MoS$_3$ [P2$_1$/m], (102)-oriented surface by r²SCAN+rVV10 => vacuum work function 4.61 eV
Ru$_2$AlSi$_2$ [P4/mmm], (102)-oriented surface by DFT (r2SCAN) => vacuum work function 4.77 eV
LaOs [P63/mmc], (20-21) surface by DFT (LDA) => vacuum work function 3.06 eV
Ti$_7$Ni$_3$Pt$_6$N$_3$ [Pm$\bar{3}$m], (110)-oriented surface, NM calculation by DFT (PBEsol) => vacuum work function 4.31 eV
CuAgAl [P4/nmm], (111)-oriented surface by DFT (r2SCAN) => vacuum work function 4.23 eV
NaLi5Ni6Sn6 [P21/m], (102) surface, no spin by DFT (r2SCAN) => vacuum work function 3.21 eV
Sr2Ga3Ge [Fmmm], (012) surface by DFT (r2SCAN) => vacuum work function 3.54 eV
La$_5$Sn$_3$Se [P6$_3$/mcm], (0001)-oriented surface by r²SCAN+rVV10 => vacuum work function 2.79 eV
Ba3AgPb3 [C2/m], (10-1) surface by DFT (r2SCAN) => vacuum work function 2.64 eV
YGa$_2$Al [P$\bar{3}$m1], (10$\bar{1}$1)-oriented surface by DFT (r2SCAN) => vacuum work function 3.78 eV
Tb$_6$InSi$_2$ [Immm], (101)-oriented surface by DFT (r2SCAN) => vacuum work function 3.70 eV
Gd$_5$Rh$_{11}$ [F$\bar{4}$3m], (110)-oriented surface by DFT (r2SCAN) => vacuum work function 3.29 eV
ScNiIn [Pmma], (001) surface, no spin by DFT (r2SCAN) => vacuum work function 4.35 eV
OsInGa2 [P42/mnm], (221) surface by r²SCAN+rVV10 => vacuum work function 4.58 eV
ScHf$_9$N$_{12}$ [C2/m], (132)-oriented surface by DFT (r2SCAN) => vacuum work function 2.55 eV
Ti2TaNbC4 [P63mc], (10-10) surface by DFT (r2SCAN) => vacuum work function 4.04 eV